First-principles data

Calculations on hole-type charge carriers in MgSn(PO4)2 (No. 12) with HSE06 + spin-orbit coupling yield a Seebeck coefficient (1e+18 cm⁻³ doping, 600 K) of 758 μV K⁻¹, a Seebeck coefficient (1e+19 cm⁻³ doping, 600 K) of 560 μV K⁻¹, a Seebeck coefficient (1e+20 cm⁻³ doping, 600 K) of 362 μV K⁻¹ and a Seebeck coefficient (1e+21 cm⁻³ doping, 600 K) of 168 μV K⁻¹.
With r²SCAN + spin-orbit coupling, we obtain for conduction electrons in black arsenic (remark: The undoped crystal's own electrons and holes change the coefficient by 10 μV/K or more up to 10¹⁸ per cm³ at 300 K, up to 10¹⁹ at 600 K and up to 10²⁰ at 900 K, and the second set's often at heavier doping and lower temperature too. Those values hang on the gap, and on giving electrons and holes the same relaxation time. r2SCAN usually makes a gap too narrow. HSE06 gives these bands a gap of 0.28 eV) a Seebeck coefficient (1e+18 cm⁻³ doping, 600 K) of -63 μV K⁻¹, a Seebeck coefficient (1e+19 cm⁻³ doping, 600 K) of -128 μV K⁻¹, a Seebeck coefficient (1e+20 cm⁻³ doping, 600 K) of -123 μV K⁻¹ and a Seebeck coefficient (1e+21 cm⁻³ doping, 600 K) of -73 μV K⁻¹.
Calculations on conduction electrons in spinel zinc gallate with HSE06 + spin-orbit coupling yield a Seebeck coefficient (1e+18 cm⁻³ doping, 600 K) of -419 μV K⁻¹, a Seebeck coefficient (1e+19 cm⁻³ doping, 600 K) of -227 μV K⁻¹ and a Seebeck coefficient (1e+20 cm⁻³ doping, 600 K) of -77 μV K⁻¹.
Calculations on conduction electrons in delafossite silver gallium oxide (No. 166) with HSE06 + spin-orbit coupling yield a Seebeck coefficient (1e+18 cm⁻³ doping, 600 K) of -461 μV K⁻¹, a Seebeck coefficient (1e+19 cm⁻³ doping, 600 K) of -267 μV K⁻¹ and a Seebeck coefficient (1e+20 cm⁻³ doping, 600 K) of -103 μV K⁻¹.
With r²SCAN + spin-orbit coupling, we obtain for conduction electrons in Dy2O2(SO4) (dysprosium oxysulfate) (No. 15) a Seebeck coefficient (1e+18 cm⁻³ doping, 600 K) of -614 μV K⁻¹, a Seebeck coefficient (1e+19 cm⁻³ doping, 600 K) of -416 μV K⁻¹, a Seebeck coefficient (1e+20 cm⁻³ doping, 600 K) of -226 μV K⁻¹ and a Seebeck coefficient (1e+21 cm⁻³ doping, 600 K) of -66 μV K⁻¹.
Calculations on conduction electrons in C2H2BrN3Zn (No. 14) with r²SCAN + spin-orbit coupling yield a Seebeck coefficient (1e+18 cm⁻³ doping, 600 K) of -753 μV K⁻¹, a Seebeck coefficient (1e+19 cm⁻³ doping, 600 K) of -554 μV K⁻¹, a Seebeck coefficient (1e+20 cm⁻³ doping, 600 K) of -356 μV K⁻¹ and a Seebeck coefficient (1e+21 cm⁻³ doping, 600 K) of -157 μV K⁻¹.
Calculations on electrons in Ti(PO4)F (C2/c) with HSE06 + spin-orbit coupling yield a Seebeck coefficient (1e+18 cm⁻³ doping, 600 K) of -765 μV K⁻¹, a Seebeck coefficient (1e+19 cm⁻³ doping, 600 K) of -567 μV K⁻¹, a Seebeck coefficient (1e+20 cm⁻³ doping, 600 K) of -370 μV K⁻¹ and a Seebeck coefficient (1e+21 cm⁻³ doping, 600 K) of -180 μV K⁻¹.
Calculations on hole-type charge carriers in TbVO4 (terbium vanadate) (No. 141) with r²SCAN + spin-orbit coupling yield a Seebeck coefficient (1e+18 cm⁻³ doping, 600 K) of 835 μV K⁻¹, a Seebeck coefficient (1e+19 cm⁻³ doping, 600 K) of 637 μV K⁻¹, a Seebeck coefficient (1e+20 cm⁻³ doping, 600 K) of 439 μV K⁻¹ and a Seebeck coefficient (1e+21 cm⁻³ doping, 600 K) of 248 μV K⁻¹.